[r2SCAN ΔSCF] monoclinic ordered Hf₀.₅Zr₀.₅O₂ in Pc, monoclinic, H–Ga defect pair (Hᵢ–Ga_Hf), polar orthorhombic phase, Hf and Zr in alternate (001) planes, charge -2, atom: Hf with 1 H at 1.98 Å and 7 O at 2.06 to 2.47 Å, 2.0 Å from the defect (remark: such values missed their lab check, which had only other elements; the frozen core may make Hf's shifts 10 to 20% too large): E_B(Hf 4f) − E_B(Hf 4f, perfect crystal) = -0.44 eV, initial-state Hf 4f binding-energy shift with respect to the pristine crystal = -0.28 eV, final-state contribution to the Hf 4f core-level shift relative to the perfect crystal = -0.16 eV
[r2SCAN ΔSCF] monoclinic HfO2 in P21/c, Nb on Hf's site, charge +1, atom: Hf with 7 O at 2.04 to 2.22 Å, 3.9 Å from the defect (remark: such values missed their lab check, which had only other elements; the frozen core may make Hf's shifts 10 to 20% too large): E_B(Hf 4f) − E_B(Hf 4f, perfect crystal) = 0.29 eV, initial-state Hf 4f binding-energy shift with respect to the pristine crystal = 0.31 eV, final-state contribution to the Hf 4f core-level shift relative to the perfect crystal = -0.02 eV
[PBEsol ΔSCF on HSE06 geometries] Al-doped HfO₂/SiO₂ dielectric stack on the (001) surface of silicon, Hf atom (bonded to 7 O at 2.02 to 2.44 Å; 1.8 Å into the amorphous HfO2 from the SiO2/HfO2 interface nearest the channel's lower face) in a stack (remark: atoms' shifts narrowly missed their lab check; one small model of the interface; a final state kept from drawing electrons into an empty level; the frozen core made Hf's shifts 21% too large in test molecules): Hf 4f CLS vs. mean BE inside a-HfO₂ = 0.36 eV, Hf 4f BE shift due to initial-state effects, relative to the average BE inside the a-HfO₂ layer = 0.31 eV, screening contribution to the Hf 4f binding energy shift relative to the average in the amorphous HfO₂ interior = 0.05 eV
[HSE06 ΔSCF on r2SCAN geometries] monoclinic InGaZnO₄ in P2/m, monoclinic, vacancy–Hf defect pair (V_Ga–Hf_In), Ga and Zn ordered in rows, charge -2, on the In site with 6 O at 2.15 to 2.21 Å, atom: Hf with 7 O at 1.97 to 2.41 Å, part of the defect (remark: such values missed their lab check, which had only other elements; the frozen core may make Hf's shifts 10 to 20% too large): Hf 4f core-level shift with respect to Hf_Ga in the +1 charge state = -0.83 eV
[r2SCAN ΔSCF] monoclinic HfO2(010) between Mo(110) electrodes with 5.6 more O per nm², Hf atom (bonded to 7 O at 2.01 to 2.24 Å; 3.2 Å into the monoclinic HfO2(010) from the electrode's outer plane) in a stack (remark: atoms' shifts narrowly missed their lab check; one small model of the interface; the shift's zero is unsure by a few tenths of an eV; the frozen core made Hf's shifts 21% too large in test molecules): ΔE_B(Hf 4f) relative to the m-HfO₂(010) average taken 3–5.5 Å from the metal electrode = -0.30 eV
[r2SCAN ΔSCF] monoclinic HfO2(010) between TiN(001) electrodes, Hf atom (bonded to 5 O at 1.95 to 2.41 Å and 1 N at 2.19 Å; 3.2 Å from the defect's centre; 2.3 Å into the monoclinic HfO2(010) from the electrode's outer plane) at an O vacancy (4.2 Å into the monoclinic HfO2(010) from the electrode's outer plane) in a stack (remark: atoms' shifts narrowly missed their lab check; one small model of the interface; the stack has a lower, rebuilt form; atoms move off their sites; without the defect, a final state screened by an electron from the metal, up to 1 eV under the poorly screened one; a final state screened by an electron from the metal, up to 1 eV under the poorly screened one; the frozen core made Hf's shifts 21% too large in test molecules): XPS binding-energy shift of Hf 4f from the same atom's defect-free value = -0.15 eV
[r2SCAN ΔSCF on HSE06 geometries] (110) GaAs capped with HfO₂, Hf atom (bonded to 5 O at 1.97 to 2.24 Å and 1 As at 2.91 Å; 1.9 Å into the amorphous HfO2 from the interface) in a stack (remark: atoms' shifts narrowly missed their lab check; one small model of the interface; the frozen core made Hf's shifts 21% too large in test molecules): Hf 4f CLS vs. mean BE inside a-HfO₂ = -0.16 eV
[HSE06 ΔSCF on HSE06+D3(BJ) geometries] HfO₂ (amorphous) on MoS₂ (monolayer), Hf atom (bonded to 6 O at 1.93 to 2.26 Å; 6.6 Å into the amorphous HfO2 from the interface) in a stack (remark: atoms' shifts narrowly missed their lab check; one small model of the interface; the frozen core made Hf's shifts 21% too large in test molecules): Hf 4f CLS vs. mean BE inside a-HfO₂ = 0.09 eV
[PBEsol ΔSCF on r2SCAN geometries] amorphous HfO₂ MIM capacitor with Pt(111) electrodes, Hf atom (bonded to 4 O at 1.94 to 2.14 Å and 1 Pt at 2.63 Å; 2.3 Å into the amorphous HfO2 from the electrode's outer plane) in a stack (remark: atoms' shifts narrowly missed their lab check; one small model of the interface; the stack has a lower, rebuilt form; the shift's zero is unsure by a few tenths of an eV; the frozen core made Hf's shifts 21% too large in test molecules): ΔE_B(Hf 4f) relative to the a-HfO₂ average taken 3–5.5 Å from the metal electrode = -0.54 eV, initial-state Hf 4f CLS relative to the average line 3 to 5.5 Å into the amorphous HfO₂ from the metal = -0.09 eV, final-state term of ΔE_B(Hf 4f) relative to the mean line 3–5.5 Å from the metal in a-HfO₂ = -0.45 eV
[HSE06 ΔSCF] amorphous HfO2 on amorphous InGa3Zn2O8, Hf atom (bonded to 6 O at 2.02 to 2.29 Å; 2.2 Å from the defect's centre; 5.0 Å into the amorphous HfO2 from the interface) at an O vacancy (charge +2; 5.8 Å into the amorphous HfO2 from the interface) in a stack (remark: atoms' shifts narrowly missed their lab check; one small model of the interface; the frozen core made Hf's shifts 21% too large in test molecules): XPS binding-energy shift of Hf 4f from the same atom's defect-free value = 0.59 eV
[r2SCAN ΔSCF on HSE06 geometries] amorphous HfO₂ on an amorphous SiO₂ substrate, Hf atom (bonded to 5 O at 1.96 to 2.31 Å and 1 Hf at 3.63 Å; 2.1 Å from the defect's centre; 0.9 Å into the amorphous HfO2 from the interface) at an O vacancy (charge 0; 2.7 Å into the amorphous HfO2 from the interface) in a stack (remark: atoms' shifts narrowly missed their lab check; one small model of the interface; the frozen core made Hf's shifts 21% too large in test molecules): XPS binding-energy shift of Hf 4f from the same atom's defect-free value = -0.79 eV
[r2SCAN ΔSCF on HSE06 geometries] amorphous HfO₂ on an amorphous In₂O₃ substrate, Hf atom (bonded to 8 O at 2.10 to 2.35 Å; 4.4 Å into the amorphous HfO2 from the interface) in a stack (remark: atoms' shifts narrowly missed their lab check; one small model of the interface; the frozen core made Hf's shifts 21% too large in test molecules): Hf 4f CLS vs. mean BE inside a-HfO₂ = 0.10 eV